First-principles data

HfSnS2 (No. 166) | SOGGA (remark: without LO-TO splitting) | highest zone-center phonon frequency: 354 cm⁻¹